AlN (aluminium nitride), palladium-on-aluminum substitution (Pd(Al)), charge +2, spin 1/2, about Cs symmetry, nucleus: N with 3 Al at 1.90 to 1.95 Å and 1 Pd at 1.98 Å, 1.98 Å from the atom with the most spin, mean of 2 alike
functional: HSE06
isotropic ¹⁴N hyperfine coupling a: 12.4 MHz
axial ¹⁴N hyperfine coupling b (A∥ = a + 2b): 14.0 MHz
quadrupole coupling eQVzz/h of ¹⁴N: 4.03 MHz
field-gradient asymmetry η: 0.24
net spin on the atom (in its Voronoi cell): 0.257 electrons
net s spin on the atom (in its PAW sphere): 0.007 electrons

GaN (gallium mononitride), beryllium-fluorine pair (Be(Ga)–F(i)), charge -1, spin 1/2, about Cs symmetry, nucleus: N with 4 Ga at 1.92 to 1.97 Å, 2.64 Å from the atom with the most spin
functional: HSE06
isotropic ¹⁴N hyperfine coupling a: 17.4 MHz
axial ¹⁴N hyperfine coupling b (A∥ = a + 2b): 4.07 MHz
quadrupole coupling eQVzz/h of ¹⁴N: -0.44 MHz
field-gradient asymmetry η: 0.51
net spin on the atom (in its Voronoi cell): 0.074 electrons
net s spin on the atom (in its PAW sphere): 0.007 electrons